First-principles data

Within r²SCAN, Ag4Co3IrTe8 in R-3m (remark: doubtful: the cell and its end members may not have kept one structure) is found to have a mixing energy relative to AgIrTe2 and AgCoTe2 in the R-3m structure of 7.969 meV/atom.